DFT results

Formula  Symmetry  Method  Calculated band-gap energy [eV]
In4AsP3  P-43m  r2SCAN  0.77